Crystal; Case; Method; Remark; Result
InGaZnO₄ (amorphous, low density, 5.53 g/cm³); "Ga atom (bonded to 5 O; 3.40 Å from the defect) at an O vacancy holding one H (charge +1; as H on metal; the missing O was bonded to 1 Ga and 2 Zn; nearest metals Zn at 2.1 Å, Ga at 2.2 Å, Zn at 2.5 Å, Zn at 3.3 Å and Ga at 3.8 Å)"; HSE06 on r2SCAN geometries; "such values missed their lab check; a learned potential made the glass; includes a lasting rearrangement of the glass"; C_Q (e²qQ/h) of ⁷¹Ga 12.7 MHz
gas-phase reaction SiCl3(CH2CH2CH3) + SiH3OH → SiCl2(OSiH3)(CH2CH2CH3) + HCl; "second reactant: a molecular model of a lone silanol, in its smallest model; surface modeled: silica"; transition-state theory with Eckart tunneling on CCSD(T)//ωB97X-D3(BJ); "not checked against measurements; part of the path wasn't followed, so the barrier may be higher"; "log10 rate constant (cm3 molecule-1 s-1, 100 °C, high-P limit) -25.4; log10 rate constant (cm3 molecule-1 s-1, 200 °C, high-P limit) -23.3; log10 rate constant (cm3 molecule-1 s-1, 300 °C, high-P limit) -21.9; log10 rate constant (cm3 molecule-1 s-1, 400 °C, high-P limit) -20.9"
(0001) face of β-Si₃N₄ bearing 6.0 NH₂ and 6.0 NH per 100 Å²; reaction N-H* + SiH2Cl2 → N-SiHCl2* + H2 (first ligand exchange), calculated in a cell of 1.50 square nanometers; HSE06-D3(BJ)//r2SCAN+rVV10; other bonds change too; "theoretical thin-slab band gap including surface states after the reaction and removal of any gaseous product 4.50 eV; vacuum-referenced highest occupied level of the reacted slab once any volatile product has desorbed -5.41 eV; energy of the slab's lowest unoccupied state relative to the vacuum level after reaction and removal of any gas-phase product -0.91 eV"
gas-phase dissociative ionization e⁻ + ZrF(NMe2)2 → ZrF(NMe2)⁺ + NMe2 + 2 e⁻; -; ωB97M-V//ωB97X-D3(BJ); not checked against measurements; thermochemical threshold at 0 K 10.07 eV
amorphous indium gallium oxide with an atomic In:Ga ratio of 1:1; In atom (bonded to 5 O at 2.07 to 2.30 Å), pristine, quenched model 1; r2SCAN with semicore states; "such values missed their lab check, which had only other elements; a learned potential made the glass"; ¹¹⁵In NMR quadrupolar coupling parameter C_Q -226 MHz
tetragonal (P42/nmc) HfO₂ with uncompensated O vacancies on 3.12% of the O sites; Hf₃₂O₆₂ cell, energetically most favorable orientation of this phase when held to the polar phase's (001) plane at 0% equibiaxial strain; PBEsol; "not checked against measurements; the tetragonal cell is distorted, and is tetragonal only on average"; one third of the trace of the optical dielectric tensor 5.63
glassy MgAl₂O₄; reaction Mg-O + H2O → Mg-OH + H-O of one molecule with one Mg-O bond, for cleavage of one typical Mg–O bond of length 2.05 Å, Mg center bound to 5 O, departing O bound to 3 Al and 1 Mg, angles at O of 96°, 111° and 114° to the bond; r2SCAN+rVV10; "this method missed its lab check on reaction energies; a learned potential made the glass; other bonds change too; the search is unsure in glasses with a metal; the attacked bond doesn't fully break"; "Gibbs free energy of reaction at 25 °C with each gas at 1 bar 1.24 eV; Gibbs free energy of reaction at 400 °C with each gas at 1 bar 1.90 eV; Gibbs free energy of reaction at 900 °C with each gas at 1 bar 2.74 eV"
the gas-phase ion-pair formation e⁻ + HfCl3(NMe2) → HfCl2(NMe2)⁺ + Cl⁻ + e⁻; -; CCSD(T)//ωB97X-D3(BJ); not checked against measurements; thermochemical threshold at 0 K 8.56 eV